{"compound": "*OH → *H + *O on Ru(0001), O precoverage 11.8 atoms/nm²", "system": "supercell area of 1.02 nm²", "method": "harmonic transition-state theory on optB88-vdW//rev-vdW-DF2", "remark": "the same calculation in rev-vdW-DF2 missed its lab check on clean surfaces' barriers; the layer rearranges into a higher form than its reference, and a lower one may exist", "decadic logarithm of the forward rate coefficient in s⁻¹ at 200 °C": -0.4, "decadic logarithm of the forward rate coefficient in s⁻¹ at 300 °C": 1.9, "decadic logarithm of the forward rate coefficient in s⁻¹ at 400 °C": 3.6, "log10(k_rev/s⁻¹) at 300 °C, per site at unit coverages": 5.5}
{"compound": "reaction Mo((CH3)3CN)2(N(CH3)2)2* → Mo((CH3)3CN)(N(CH3)2)2* + (CH3)3CN* on Mo(111)", "method": "harmonic transition-state theory on optB88-vdW//rev-vdW-DF2", "remark": "the same calculation in rev-vdW-DF2 missed its lab check on barriers", "decadic logarithm of the forward rate coefficient in s⁻¹ at 200 °C": 11.5, "decadic logarithm of the forward rate coefficient in s⁻¹ at 300 °C": 11.8, "decadic logarithm of the forward rate coefficient in s⁻¹ at 400 °C": 11.9, "log10(k_rev/s⁻¹) at 300 °C, per site at unit coverages": -5.4, "log10 of the reaction probability per incident gas molecule at 300 °C": 0.0}